Calculated properties

compound; symmetry; system; method; remark; substitution energy [eV]
TaWS₄; P6̄m2; bismuth-for-tantalum substitution, 1 in every 4 substituted; r²SCAN+D3(BJ); -; 5.58
face-centered cubic Ru; -; gold at a substitutional site, 1 in every 27 substituted; DFT-PBE; -; 0.58
In₄Al₂As₅Sb; P1; tin-for-aluminum substitution (site 1 of 2), 1 in every 4 substituted; DFT (LDA); doubtful: it includes the strain energy of another functional's geometry; 1.13
MgZn₂S₂Se; P3m1; phosphorus-for-selenium substitution, (0001) biaxial strain ε_∥ = +1.5% (ordered-cell indexing), 1 of 4 sublattice sites; DFT-PBE; -; 1.98